Q: What does rev-vdW-DF2 give for the reaction of adsorbed TiCl₂ with adsorbed H to form adsorbed TiCl and adsorbed HCl on the Al-terminated (110) facet of Al₃Ti (remark: this method missed its lab check)?
A: The transition-state energy relative to the separately adsorbed reactants is 2.00 eV.

Q: What does PBEsol on HSE06 geometries give for a vacancy of B next to interstitial H in h-BN (space group P63/mmc) (at the measured lattice, charge 0, spin 1, about C2v symmetry, nucleus: H with 1 N at 1.02 Å, part of the defect, 1.96 Å from the atom with the most spin)?
A: The A_iso(¹H) is 3.03 MHz, the ¹H anisotropic hyperfine constant b (A∥ = a + 2b) is 9.55 MHz and the net spin within the atom's Voronoi cell is 0.091 electrons.

Task: estimate the RPBE//r2SCAN+rVV10 result for the etch step (*O)3SiF + HF(g) → (*O)2SiF2 + *OH (HF breaking the Si-O back bond) on amorphous SiO2 with 1.4 free OH per nm² (at the Si that starts bonded to F at 1.58, O at 1.63, O at 1.63 and O at 1.65 Å, whose 1.65 Å bond breaks, 1.45 nm² cell) (remark: not checked against measurements; one patch of a glass that a learned potential made; one site of one small amorphous model; other bonds change too; the surface is metastable, as it has a lower form).
Answer: energy change on forming the product from the separated reactants -1.54 eV

Q: What does DFT (r2SCAN) give for an O atom (bonded to 2 In and 2 Ga; 2.65 Å from the defect) at an O vacancy holding two H (charge 0; as two H on metals; the missing O was bonded to 2 In and 2 Ga; nearest metals Ga at 1.8 Å, In at 2.1 Å, Ga at 2.4 Å, In at 2.5 Å and In at 3.6 Å) in a-InGaZnO₄ obtained at a quenching rate of 270 K ps⁻¹ (remark: not checked against measurements; a learned potential made the glass; with the core hole its sign may differ)?
A: The O 1s XPS binding energy shift (initial-state approximation) referenced to the mean of all O sites in the defect-free film is 0.60 eV and the ΔE_B(O 1s, initial state) with respect to the same site in the defect-free cell is 0.31 eV.

Q: What does r2SCAN-D4//ωB97X-D3(BJ) give for gaseous HfMeF2 (name: difluoro(methyl)hafnium) (remark: not checked against measurements)?
A: The first vertical ionization energy is 7.83 eV, the AIE is 7.28 eV, the vertical EA is 0.72 eV, the adiabatic electron affinity (EA_a) is 0.74 eV and the vertical detachment energy (VDE) of the anion is 0.82 eV.

Task: estimate the optB88-vdW//rev-vdW-DF2 result for AlH(CH₃)₂* → AlH(CH₃)* + CH₃* on Al/Rh-terminated RhAl(110) (remark: the same calculation in rev-vdW-DF2 missed its lab check; only an estimate, as no saddle converged).
Answer: TS energy vs. gas-phase reactant -2.08 eV

Q: What does HSE06-D3(BJ)//r2SCAN+rVV10 give for the reaction O-H* + MoO2Br2 → O-MoO2Br* + HBr at a full inhibitor layer of aniline (bound by aniline + OH* → C6H6N* + H2O; 4.5 per nm²), less one molecule per cell, on amorphous Al2O3 with 7.2 OH per nm² (1.11 nm² cell) (remark: not checked against measurements; from a constrained structure, not a true saddle; one patch of a glass that a learned potential made; the products lie above the transition state; the slab has a lower form)?
A: The saddle-point energy relative to the isolated reactants is 0.25 eV and the inhibitor-induced shift in transition-state energy (inhibited minus uninhibited surface, each at its best site) is 1.41 eV.

Task: estimate the hybrid DFT (HSE06) result for polar orthorhombic (space group No. 29) ZrO₂ co-substituted with Ga (3.12% of cation sites) and Sc (3.12% of cation sites) plus compensating O-site vacancies (1.56% of O sites) (stress-free, one quasi-random Zr30GaScO63 cell, single domain, axis 1 the long one and 3 along the polarization as counted from fluorite) (remark: not checked against measurements).
Answer: C44 78 GPa, C55 67 GPa and C66 106 GPa

Q: What does DFT (r2SCAN) give for the monoclinic P21/c phase of HfO₂ with 3.12 cat.% Ca, a compensating O-vacancy site fraction of 1.56% and an uncompensated one of 1.56% (stress-free, one quasi-random Hf31CaO62 cell) (remark: not checked against measurements)?
A: The E − E_Pca2_1 is -49.0 meV per formula unit.

Q: What does HSE06 on r2SCAN geometries give for a Ga atom (bonded to 5 O at 1.86 to 2.11 Å) in amorphous In-Ga-Zn oxide (In:Ga:Zn = 2:1:1) (defect-free, quenched sample 2) (remark: such values missed their lab check; a learned potential made the glass)?
A: The C_Q (e²qQ/h) of ⁷¹Ga is -16.0 MHz.

Q: What does r2SCAN on r2SCAN+rVV10 geometries give for a surface Rh atom (bonded to 9 Rh, and to S of the adsorbate; 0.1 Å above the adsorbate-free surface's top heavy atom) beside intact adsorbed thiophene on uncovered (111) face of rhodium (coverage 1.01 per nm²) (remark: at best metastable, as a reacted form is lower)?
A: The ground-state partial charge on Rh from Bader analysis is 0.01 e and the Bader charge of Rh with the core hole (hole charge included) is -0.10 e.

Task: estimate the DFT (LDA) result for antipolar orthorhombic (Pbca) HfO2 with Sr on 3.12% of the cation sites and compensating vacancies on 1.56% of the O sites (clamped to the polar phase's (111) plane at -1% biaxial strain, in its own lowest orientation, one quasi-random Hf31SrO63 cell) (remark: not checked against measurements).
Answer: calculated band gap E_g (counting any defect levels) 3.95 eV